DFT results

r2SCAN+rVV10 gives thorium tritelluride (space group P21/m) an elastic stiffness C44 of 14.3 GPa, an elastic stiffness C55 of 8.3 GPa, an elastic stiffness C66 of 13.3 GPa, an elastic stiffness C15 of -0.1 GPa, an elastic stiffness C25 of 0.0 GPa and an elastic stiffness C35 of 0.6 GPa.
r2SCAN + SOC gives perchlorotrisilane (space group F-43c) a valence-band spin-splitting energy of 0.00 meV and a conduction band spin-splitting energy of 0.00 meV.
r2SCAN meta-GGA predicts that triclinic lithium titanyl phosphate has a formation energy of -2.83 eV per atom.
r2SCAN+rVV10 gives I3O2Rb7 (space group Cmmm) a per-atom electron population of the occupied Rb(4p) states of 6.0, a VBM-referenced center of mass of the occupied Rb 4p partial DOS of -11.88 eV, a per-atom electron population of the occupied O(2p) states of 5.4, a VBM-referenced center of mass of the occupied O 2p partial DOS of -0.60 eV, a per-atom electron population of the occupied I(5p) states of 5.7 and a VBM-referenced center of mass of the occupied I 5p partial DOS of -3.81 eV.
r2SCAN meta-GGA predicts that Ca3N6Pu2Zn (space group C2/m) has an atomic volume of 14.4 Å³/atom.
r2SCAN meta-GGA gives AsIrMg (space group Pnma) a per-atom electron population of the occupied Ir(5d) states of 8.2, a centroid of the occupied Ir 5d PDOS (EF = 0) of -3.52 eV, a per-atom electron population of the occupied As(4s) states of 1.7, a centroid of the occupied As 4s PDOS (EF = 0) of -12.82 eV, a per-atom electron population of the occupied As(4p) states of 3.9 and a centroid of the occupied As 4p PDOS (EF = 0) of -5.49 eV.
r2SCAN meta-GGA predicts that Al2Hf2Zr (space group P4/mbm) has a mean Hf Bader volume of 18.8 Å^3, a mean Zr Bader volume of 19.4 Å^3 and a mean Al Bader volume of 21.3 Å^3.
r2SCAN meta-GGA gives Cu3Mg2Pd4 (space group C2/m) an ωp of 5.66 eV, a Fermi-surface rms average of vF of 7.77 ×10⁵ m/s, a resistivity–mean free path product (ρλ) of 12.8 ×10⁻¹⁶ Ω m², a min. plasma freq. of 5.07 eV, a maximum plasma frequency of 6.42 eV and a ρλ along the most favorable axis of 10.6 ×10⁻¹⁶ Ω m².
r2SCAN meta-GGA predicts that Hf2FeSi (space group Cmcm) has an abs(m_spin) on Fe (SOC) of 1.42 Bohr magnetons and a net spin magnetic moment including spin–orbit interaction of 0.70 μB per formula unit.
r2SCAN shifted to the HSE06 gap gives LiO4PbTl (space group Imma) a refractive index in the long-wavelength limit of 2.11, an electronic dielectric constant of 4.43, a real refractive index (589 nm) of 2.21, a zero-frequency electronic birefringence Δn(0) of 0.024, an optical anisotropy Δn (589 nm) of 0.023 and an E_onset (direct absorption, α = 1/μm) of 3.00 eV.
r2SCAN+U+rVV10 gives NiO2Se (space group C2) a me* at 4° from the (100) plane normal of 1.2 mₑ, an electron effective mass at 4° from the c axis of 1.5 mₑ and an electron effective mass along [010] of 4.7 mₑ.
HSE06 hybrid DFT gives Cs2LaO4Tl (space group I-4) a computed band-gap energy of 3.30 eV.
r2SCAN meta-GGA predicts that Mg3Ir4Ga4 (space group Immm) has an abs. cross section per particle volume (small sphere in water, 400–700 nm) of 14 μm²/μm³ and an abs. cross section per particle volume (small sphere in water, 700–1350 nm) of 5.0 μm²/μm³.
r2SCAN meta-GGA predicts that Ga2LaPt2 (space group P4/nmm) has a ρλ product along the least favorable axis of 36.1 ×10⁻¹⁶ Ω m².
r2SCAN+rVV10 gives Ba6OS2Se3 (space group C2/m) a bulk-to-shear modulus ratio of 1.87, a longitudinal wave speed cL of 3.96 km s⁻¹, a transverse elastic wave velocity vt of 2.21 km s⁻¹, an average speed of sound of 2.46 km s⁻¹, a TD of 230 K and a minimum lattice thermal conductivity of 0.46 W/(m K).
r2SCAN meta-GGA gives CuGa2SiSr (space group Imm2) a Re εr at 633 nm wavelength of 6.4 and an Im(ε) at 633 nm of 18.
r2SCAN shifted to the HSE06 gap predicts that BiO6PtRa (space group P312) has a n⊥c (λ = 589 nm) of 1.58 and an index of refraction along c at a wavelength of 589 nm of 2.16.
r2SCAN+rVV10 gives Co2S3V (space group P21/m) a shortest Co–S bond length of 2.21 Å and a shortest V–S bond length of 2.28 Å.
r2SCAN meta-GGA predicts that Ir3PY (space group I4mm) has a density of states at the Fermi level of 0.51 per eV per atom.
r2SCAN meta-GGA gives Rh4Sb (space group I4/m) a Rh 4d contribution to N(EF) in states per eV per Rh atom of 1.38, a Sb 5s contribution to N(EF) in states per eV per Sb atom of 0.031 and a Sb 5p contribution to N(EF) in states per eV per Sb atom of 0.17.
r2SCAN meta-GGA gives Pt5Ga3 (space group Pbam) a per-atom electron population of the occupied Pt(5d) states of 9.0, a centroid of the occupied Pt 5d PDOS (EF = 0) of -3.88 eV, a per-atom electron population of the occupied Ga(4s) states of 1.1, a centroid of the occupied Ga 4s PDOS (EF = 0) of -8.00 eV, a per-atom electron population of the occupied Ga(4p) states of 2.2 and a centroid of the occupied Ga 4p PDOS (EF = 0) of -5.20 eV.
r2SCAN+rVV10 predicts that perovskite barium zirconium sulfide has an elastic stiffness C11 of 118 GPa, an elastic stiffness C12 of 45.2 GPa, an elastic stiffness C13 of 65.2 GPa, an elastic stiffness C22 of 143 GPa, an elastic stiffness C23 of 58.0 GPa and an elastic stiffness C33 of 109 GPa.
HSE06 hybrid DFT gives CaO12S3Ti (space group R3c) a computed Eg^dir of 4.04 eV and a computed band gap with SOC of 4.03 eV.
r2SCAN meta-GGA predicts that CuLaSi3 (space group I4mm) has a lanthanum electric field gradient (Vzz) of -1.15 ×10²¹ V/m², an EFG asymmetry parameter η at the La site of 0.00, a magnitude of CQ(La) of 5.72 MHz, a highest La NQR frequency of 1.23 MHz, a copper electric field gradient (Vzz) of -0.74 ×10²¹ V/m² and an EFG asymmetry parameter η at the Cu site of 0.00.